Calculated properties

1. SiH3(NMe2) adsorbed on GaAs(110), with one OH on each top Ga and one H on each top As, not dissociated, surface concentration 0.74E14 cm-2: r2SCAN+rVV10 (remark: the surface is metastable, as it has a lower form; a bond of the surface opens) adsorption-induced deformation energy of the surface 2.04 eV, adsorbate deformation energy 1.48 eV, interaction energy between the deformed adsorbate and the deformed surface -4.27 eV, adsorption energy contribution from nonlocal vdW correlation -0.38 eV
2. an extra Nb atom in amorphous W2C, relaxed from the largest voids, mean over sites: PBEsol on r2SCAN geometries (remark: the same calculation in r2SCAN missed its lab check; a learned potential made the glass; some hops end in hardly any well; an estimate, as the glass settled further at some sites; single hops understate the barrier to diffusion) saddle-point energy of the lowest-barrier hop relative to bulk Nb 2.94 eV
3. freestanding (01-12)-oriented α-Al2O3 (corundum structure, R-3c) film 8 cation layers thick, indexed on a 4.8 × 4.8 × 13.0 Å cell, 2×2 supercell, clean, 1 La substituting for Al per 97 Å² cell in the outermost cation layer: r2SCAN+rVV10 (remark: not checked against measurements) solution energy (taking up hexagonal La2O3 and giving off corundum) -0.626 eV per La, ΔE_vac(doped) − ΔE_vac(undoped) with ΔE_vac taken as dopant-side face minus far face -1.32 eV
4. reaction SiCl* → Cl* + Si* on Si-terminated tetragonal WSi2(112) precovered with 14.5 Si per nm², 1.24 nm² surface supercell: r2SCAN+rVV10//rev-vdW-DF2 (remark: the same calculation in rev-vdW-DF2 missed its lab check on clean surfaces' barriers; the surface itself rearranges; the layer rearranges into a lower form than its reference; the search may have missed a lower arrangement of the layer) energy barrier for the surface reaction from the adsorbed initial state 1.05 eV
5. uncovered InAs (110) crystal face, etch step HF(g) → F (on 1 In) + H (on 1 As) (HF splitting its H-F bond, starting over In and As), 1.57 nm² supercell: r2SCAN+rVV10 (remark: not checked against measurements) reaction barrier measured from the adsorbed initial state 0.45 eV, transition state energy E_TS referenced to the free reactants -0.13 eV, reverse activation barrier 0.29 eV
6. zinc blende TeZn, Sn-on-Zn substitution, total magnetization (μB): 0 for q = +2, 1 for q = +1: HSE06 (remark: such values missed their lab check) relaxation energy in charge state +2, from the equilibrium geometry of charge state +1 0.31 eV, Huang–Rhys factor for lattice relaxation after the charge-state change +1 → +2, evaluated in charge state +2 19, effective phonon energy ħΩ in charge state +2, along the +2/+1 configuration coordinate 15 meV, relaxation energy in charge state +1, from the equilibrium geometry of charge state +2 0.34 eV, Huang–Rhys factor for lattice relaxation after the charge-state change +2 → +1, evaluated in charge state +1 22, effective phonon energy ħΩ in charge state +1, along the +2/+1 configuration coordinate 15 meV
7. hydroxylated HfO2(-111) of the monoclinic phase, with 2.3 terminal and 2.3 bridging OH groups per nm², reaction O-H* + GeCl4 → O-GeCl3* + HCl (first ligand exchange), 1.31 nm² surface cell: transition-state theory on RPBE//r2SCAN+rVV10 (remark: r2SCAN+rVV10 missed its lab check on barriers; other bonds change too; the saddle may be that of another motion) lg k, k in s⁻¹, for barrier crossing from an intermediate at 100 °C 1.3, lg k, k in s⁻¹, for barrier crossing from an intermediate at 200 °C 3.9, lg k, k in s⁻¹, for barrier crossing from an intermediate at 300 °C 5.6, lg k, k in s⁻¹, for barrier crossing from an intermediate at 400 °C 6.8
8. cubic diamond (C), substitutional Se, charge +1, spin 1/2, about Cs symmetry, nucleus: C with 3 C at 1.49 to 1.54 Å and 1 Se at 1.80 Å, 1.8 Å from the atom with the most spin, mean of 2 alike: r2SCAN on HSE06 geometries spin-up minus spin-down electron count in the atom's Voronoi cell 0.136 electrons
9. cubic InP (F-43m), undissociated screw dislocation, Burgers vector 1/2⟨110⟩, line along ⟨110⟩, core structure: shuffle set, in the middle of a six-membered ring, dipole array with cores 20 Å apart: HSE06 on r2SCAN geometries (remark: not checked against measurements) dislocation line energy (core + elastic) 0.706 eV/Å
10. Ru substituting for Si at the Σ5 (310)[001] symmetric tilt grain boundary in fluorite CoSi2, site of lowest segregation energy, one solute atom per 0.89 nm²: r2SCAN nearest Si neighbour distance from the Ru solute 2.32 angstrom, nearest Co neighbour distance from the Ru solute 2.65 angstrom, atoms-in-molecules (AIM) charge of the Ru solute atom -0.86 e, Voronoi volume of the Ru solute 13.2 Å^3
11. a-In2O3, O atom (bonded to 4 In; 3.65 Å from the defect) (the higher in coupling of 2 such) at interstitial H (charge -1; as a hydroxyl; nearest metals In at 2.5 Å, In at 2.6 Å, In at 2.6 Å, In at 2.7 Å and In at 3.0 Å): HSE06 on r2SCAN geometries (remark: such values missed their lab check; a learned potential made the glass; it may ionize in a larger cell; metals trap two of the electrons, and in HSE06 such forms are almost never as stable as charge +1; includes a lasting rearrangement of the glass) ¹⁷O QCC (C_Q) 1.86 MHz
12. cleavage of one Cl atom from adsorbed SiClI to form SiI* and Cl* on the Sc/Si termination of ScSi(010) (axes chosen so that c < a < b): harmonic transition-state theory on rev-vdW-DF2 (remark: this method missed its lab check on barriers; the saddle is mainly another motion than the bond's breaking) log10 of the forward rate constant in s⁻¹ at 200 °C 12.0, log10 of the forward rate constant in s⁻¹ at 300 °C 12.0, log10 of the forward rate constant in s⁻¹ at 400 °C 12.1, lg(k_rev/s⁻¹) at 300 °C, site-normalised, unit coverages -2.1
13. Rh_i in a-Si:H ([H] = 10 at.%), q = -1, midgap Fermi level, mean over the most stable site in each supercell: DD-PBE0 on r2SCAN geometries (remark: not checked against measurements; a learned potential made the glass; the glass settled further in some cells) incorporation energy relative to an isolated Rh atom -6.77 eV
14. orthorhombic MgO2Zn (Pmc2_1), Cu interstitial defect, alloy with ordered site occupancies: r2SCAN Bader charge on Cu for defect charge state q = +2 1.04 e, Bader charge on Cu for defect charge state q = +1 0.53 e
15. non-crystalline InGaZnO4 formed by cooling at 270 kelvin per picosecond, O atom (neighbours Ga at 1.84 Å (which has 4 O), In at 2.09 Å (4 O), In at 2.17 Å (5 O); 3.3 Å from the defect) at an O vacancy holding one H (charge 0; as H on metal; the missing O was bonded to 2 In, 1 Ga and 1 Zn; nearest metals In at 2.1 Å, Zn at 2.2 Å, In at 2.3 Å, Ga at 3.2 Å and Ga at 3.4 Å): r2SCAN (remark: not checked against measurements; a learned potential made the glass; it may ionize in a larger cell; this form is never the stable one in HSE06) one-third of the trace of the ¹⁷O hyperfine tensor -107 MHz, smallest-magnitude principal component of the oxygen-17 hyperfine interaction -92.0 MHz, intermediate-magnitude principal value of the ¹⁷O hyperfine tensor -93.0 MHz, largest-magnitude ¹⁷O A-tensor principal component -135 MHz
16. wurtzite AlN (P6_3mc), Hf-on-Al substitution, charge -1, spin 1, about Cs symmetry, nucleus: Al with 4 N at 1.84 to 1.91 Å, 5.25 Å from the atom with the most spin: r2SCAN on HSE06 geometries (remark: the ground state is unsure; the isotropic part lacks core polarization) isotropic hyperfine parameter a for ²⁷Al 34.5 MHz, b(²⁷Al) = (A_∥ − A_iso)/2 1.48 MHz
17. gaseous GeH3(iPr), name: isopropylgermane: binary-encounter-Bethe (BEB) theory on G0W0 levels//ωB97X-D3(BJ) (remark: this method missed its lab check) peak electron-impact TICS 13.7 Å²
18. CHCNH2* → CHCNH* + H* on Al/Cu-terminated η2-CuAl(001) (axes b < c < a): harmonic transition-state theory on optB88-vdW//rev-vdW-DF2 (remark: the same calculation in rev-vdW-DF2 missed its lab check on barriers) log10 of the forward rate constant in s⁻¹ at 200 °C -0.6, log10 of the forward rate constant in s⁻¹ at 300 °C 1.7, log10 of the forward rate constant in s⁻¹ at 400 °C 3.4, lg(k_rev/s⁻¹) at 300 °C, site-normalised, unit coverages 0.3, common logarithm of the reaction probability per molecule striking the surface from the gas at 300 °C 0.0
19. orthorhombic CMo2 (Pbcn), In-on-C substitution, rich limits from the elemental reference phases or the onset of spontaneous vacancy formation, neglecting secondary compound phases: r2SCAN (remark: not checked against measurements) heat of solution of bulk indium at the Mo-rich limit 7.17 eV, heat of solution of bulk indium at the C-rich limit 7.67 eV
20. HfO4Zr (Cmmm), Ce-on-Hf substitution: r2SCAN with HSE06 band edges (remark: such peaks were too low in GaN; not checked against measurements) luminescence peak if a centre of charge -1 captures a hole radiatively 2.48 eV
21. MgF2 (110), reaction Mg* + F* + iPrOH(g) → Mg(OiPr)* + HF(g) at a top Mg atom (originally bonded to 5 F), surface unit cell of 1.58 nm²: RPBE//r2SCAN+rVV10 (remark: not checked against measurements) reaction energy of the ligand uptake step 1.13 eV
22. bare β-Si3N4(0001), C atom (bonded to O and W; one of 3 alike) of intact adsorbed W(CO)6, coverage 0.67 per nm²: HSE06 ΔSCF on r2SCAN+rVV10 geometries (remark: its lab check passed, but had no case like this; the surface is metastable, as it has a lower form) BE(C 1s) relative to E_vac of the surface prior to adsorption (single-line experimental calibration) 290.53 eV
23. periclase (MgO), Li–Na defect pair (Li_{Mg}–Na_{Mg}), charge -1, spin 1/2, about Cs symmetry, nucleus: O with 4 Mg at 2.00 to 2.05 Å, 1 Li at 2.11 Å and 1 Na at 2.20 Å, 3.27 Å from the atom with the most spin: HSE06 (remark: HSE06, which gave the structure, may spread the hole too far) spin-up minus spin-down p occupation in the atom's PAW sphere 0.034 electrons
24. HfF4 (100), ligand transfer F* + TiCl4 → Cl* + TiFCl3, which hands Cl to a top Hf atom (originally bonded to 6 F; already with 2 Cl in place of as many F), surface unit cell of 1.52 nm²: r2SCAN+rVV10 (remark: other bonds change too) length of the newly formed Cl-Hf bond in the product 2.37 angstrom
25. β-Ga2O3, C–Li defect pair (C_{O}–Li_{Ga}), charge +1, spin 1/2, on the Ga site with 6 O at a mean 2.00 Å and the O site with 4 Ga at a mean 2.01 Å, about Cs symmetry, nucleus: Ga with 3 O at 1.83 to 1.84 Å and 1 C at 2.01 Å, 2.01 Å from the atom with the most spin: HSE06 (remark: this charge is never the stable one) ⁶⁹Ga quadrupole coupling constant -24.1 MHz, nuclear quadrupole coupling asymmetry η 0.09, spin-up minus spin-down electron count in the atom's Voronoi cell 0.035 electrons, atomic s spin population ρ_s (PAW sphere) 0.020 electrons, spin-up minus spin-down p occupation in the atom's PAW sphere 0.020 electrons, atomic d spin population ρ_d (PAW sphere) 0.007 electrons
26. t-phase Hf0.75Zr0.25O2 (P42/nmc) with 6.25% Ca (cation-site basis) and 3.12% compensating O vacancies (O-site basis), relaxed lattice parameters and positions (zero stress), one Hf23Zr7Ca2O62 SQS, no configurational averaging: r2SCAN (remark: the same calculation in r2SCAN+rVV10 missed its lab check; the tetragonal cell is distorted, and is tetragonal only on average) E − E_Pca2_1 -11.7 meV per formula unit
27. CF2 adsorbed on α-cristobalite SiO2(101) with 4.9 Cl per nm², coverage 0.61 per nm², intact: ωB97M-V//r2SCAN+rVV10 (remark: not checked against measurements; at best metastable, as a reacted form is lower in r2SCAN+rVV10) adsorption energy E_ads (negative = exothermic) -0.23 eV
28. amorphous In-Zn oxide (In:Zn = 5:1), In atom (bonded to 5 O at 2.06 to 2.20 Å), defect-free, quenched sample 7: LAK on r2SCAN geometries (remark: such values missed their lab check, which had only other elements; a learned potential made the glass; the sign means little, as η is near 1) ¹¹⁵In NQCC (C_Q) -68 MHz
29. bare (-111) surface of monoclinic ZrO2, surface O atom (bonded to 3 Zr, and to Si of the adsorbate; 0.5 Å below the adsorbate-free surface's top heavy atom) beside intact adsorbed SiH2(NHtBu)2, surface coverage 0.75 nm⁻²: r2SCAN on r2SCAN+rVV10 geometries Bader charge on O in the ground state -1.50 e, final-state Bader charge of O, including the core-hole charge -0.91 e
30. single Ti adatom on W(110)-(2×1)-O with 0.5 ML of O in threefold hollow sites, incl. any reaction with the surface: PBEsol (remark: the same calculation in r2SCAN+rVV10 missed its lab check; it reacts with the surface, and a lower structure may well be missing) E_bind vs. free atom (> 0 if bound) 5.92 eV
31. acid dissociation [Ni(C3H4N2)2(H2O)4]²⁺ ⇌ [Ni(C3H4N2)2(OH)(H2O)3]⁺ + H⁺ in water, ligand, in any protonation state: pyrazole: r2SCAN-D4/SMD//B3LYP-D4 with no outer waters and a literature proton hydration energy (remark: the same calculation in ωB97M-V/SMD missed its lab check; the method's mean absolute error on like measurements is 4.0 log units) −log₁₀ K_a (T = 25 °C) 9.0
32. gaseous InF3(py), name: trifluoro(pyridine)indium: G0W0@ωB97X-D3(BJ)//ωB97X-D3(BJ) (remark: not checked against measurements) electron binding energy of occupied level 8, numbered downward from the highest with degenerate levels taken together 14.5 eV, electron binding energy of occupied level 9, numbered downward from the highest with degenerate levels taken together 15.0 eV, electron binding energy of occupied level 10, numbered downward from the highest with degenerate levels taken together 15.4 eV, electron binding energy of occupied level 11, numbered downward from the highest with degenerate levels taken together 16.3 eV, electron binding energy of occupied level 12, numbered downward from the highest with degenerate levels taken together 16.4 eV, electron binding energy of occupied level 13, numbered downward from the highest with degenerate levels taken together 17.5 eV